First-principles data

Ta2Ni3Rh (space group Amm2, orthorhombic) was studied in HSE06 (remark: doubtful: the cell and its end members may not have kept one structure), where its E_mix (ref. TaRh2 and TaNi2, both Immm) equals -25.66 meV per atom.